Simulation summary

crystal, space group, system, theory, remark, highest phonon wavenumber at q = 0 (without LO–TO splitting) [cm⁻¹]
YGa2N3, P-3m1, in the YSc2N3 lattice, LDA, without LO-TO splitting, 557
ordered Mg0.5Zn0.5, P-6m2, -, r²SCAN, without LO-TO splitting, 262